DFT results

| Crystal | Space group | Case | Method | Result |
|---|---|---|---|---|
| Pd$_{2}$LaSi$_{2}$ | I4/mmm, tetragonal | - | LAK | density of states N(E) averaged over approximately E$_{F}$ ± 0.2 eV 0.459 states/eV per atom |
| Mg$_{7}$SiN$_{6}$ | Ibam, orthorhombic | +1.6% isotropic strain within the (001) plane | PBE | volume per atom 11.8 Å3/atom |